First-principles data

Compound, Symmetry, System, Theory, Remark, Result
zinc-blende AlP, F-43m, "Fe on Al's site, neutral, 5 unpaired electrons, 1e20 defects/cm³", r2SCAN + T-matrix and Boltzmann transport, this method missed its lab check; leaves out scattering by the defect's spin or reorientation, lattice thermal conductivity at 300 K (with only the defect's mass change) 75.5 W/(m K); lattice thermal conductivity at 300 K (with only the defect's force-constant change) 86.8 W/(m K)
copper, Fm-3m, "cleavage fracture on a (100) plane decorated with Mn_Cu substitutional defects, 3.92 Mn atoms/nm² (1 per 4 primitive surface cells), charge-neutral supercell, cleaved between atomic layers 1.79 Å apart", r2SCAN+rVV10 on r2SCAN geometries, not checked against measurements, "change in the rigid work of separation per Mn atom (from the pure crystal's) -0.06 eV; peak traction (in rigid separation, estimated at r2SCAN's peak opening) 24.7 GPa; relative change in the peak traction (from the pure crystal's, estimated at r2SCAN's peak opening) -2.4 %"